rev-vdW-DF2 run on bare β-Ga2O3(010), ordered monolayer of C6H6O (R-OH → RO* + H*, R = phenyl, H* on a surface anion), 4.37 molecules per nm², 3 per cell finished: average number of molecule–surface bonds = 1.33 per molecule, average distance from the adsorbate's O to the surface Ga atoms it is bonded to = 1.94 Å
rev-vdW-DF2 run on bare Pt(111) substrate, ordered monolayer of C6H6O (R-OH → RO* + ½ H2, R = phenyl), packing density 5 molecules/nm², 2 per supercell finished: average number of molecule–surface bonds = 1.5 per molecule, average distance from the adsorbate's O to the surface Pt atoms it is bonded to = 2.07 Å, length of the bond between the molecule's carbon atom and the surface platinum atom = 2.16 Å
rev-vdW-DF2 run on bare Ir(111), ordered monolayer of the amine C6H7N (R-NH2 → RNH2*, R = phenyl), 5.24 molecules per nm², 2 per cell (remark: not every molecule is bonded to the surface) finished: average number of molecule–surface bonds = 0.5 per molecule, length of the bond between the molecule's nitrogen atom and the surface iridium atom = 2.21 Å
rev-vdW-DF2 run on adsorbate-free monoclinic ZrO2(-111) surface, ordered monolayer of the carboxylic acid C8H8O2 (R-COOH → RCOO* + H*, R = benzyl, H* on a surface anion), packing density 4.51 molecules/nm², 2 per supercell finished: average number of molecule–surface bonds = 1.5 per molecule, average distance from the adsorbate's O to the surface Zr atoms it is bonded to = 2.20 Å